Simulation summary

crystal	space group	case	theory	remark	result
B3PAsSb	Imm2, no. 44	under 9 GPa	r²SCAN	-	lowest zone-center optical phonon frequency (negative if imaginary) 144.9 cm^-1; isotropic average of the lattice thermal conductivity tensor at 300 K 241.6 W/(m·K); isotopically pure lattice thermal conductivity κ_pure at 300 K, averaged over x, y and z 294.5 W/(m·K)
CaPtAu2	P4/mmm, no. 123	-	HSE06	without LO-TO splitting	highest-frequency Γ mode without LO–TO splitting 242 cm^-1